Calculated properties

formula & space group & case & functional & remark & result \\
\hline
alpha-Al₂O₃ & R-3c, no. 167 & Tc at the Al position, net spin 2 μB at charge 0 and 1 μB at charge -1 & r²SCAN & - & offset ΔQ of the potential energy curve minima for charge states 0 and -1 0.99 amu^½ Å; ΔR_max between charge states 0 and -1 0.08 angstrom \\
nitrogen substituting for oxygen near the interface of amorphous Al₂O₃ on amorphous InGaZn₄O₇ & - & 0.0 Å into the amorphous Al2O3 from interface 1, at a site bonded to 2 Al + 2 Zn & HSE & one site in one model; not converged with the cell's size; this method missed its lab check; includes rebonding & total mass-weighted displacement, +1/-1 17.7 amu^½ Å \\